DFT (LDA) gives a sheet of CaHBr [P4/nmm] (3 layers) an electron affinity χ of 3.06 eV.
HSE06+D3(BJ) gives As substituting for Se (site 3 of 3) in a sheet of In2Ga2Se3Te (8.33% As) (remark: doubtful) an electron affinity χ of 5.36 eV.
HSE06@PBE gives a 2D sheet of monoclinic Mo2S3Se [C2/m] (3 monolayers) (remark: doubtful) an electron affinity χ of 3.66 eV.
SCAN predicts that a (010) slab of orthorhombic YF3 [Pnma] (6.9 Å slab) has an electron affinity χ of 1.82 eV.
DFT-PBE gives a 2D sheet of monoclinic Sn2PtS3Se3 [Cm] (1L) (remark: doubtful) an electron affinity χ of 4.66 eV.
WC predicts that a (010) slab of monoclinic Sc2TiSiO7 [Cm] (8.7 Å slab) has an electron affinity χ of 2.48 eV.
DFT (r2SCAN) predicts that a (11-20) slab of rhombohedral In3Al2P2As3 [R3m] (6.2 Å slab) has an electron affinity χ of 4.62 eV.
DFT (r2SCAN) predicts that a (010) slab of monoclinic Cu3AlIn2O6 [C2/m] (9.5 Å slab) has an electron affinity χ of 3.60 eV.
AM05 predicts that a (110) slab of cubic ZrNF [F-43m] (7.3 Å slab) has an electron affinity χ of 1.89 eV.
hybrid DFT (HSE06) gives a (001) film of PbS (about 15 Å thick, with Zn for the outermost Pb) an electron affinity χ of 5.41 eV.
DFT-PBE predicts that a (11-20) slab of trigonal Pb3SSeTe [P3m1] (8.9 Å slab) has an electron affinity χ of 3.58 eV.
r²SCAN+D3(BJ) gives the (010) surface of LiAsSe2 [Cc] (13.5 Å film) an electron affinity χ of 4.60 eV.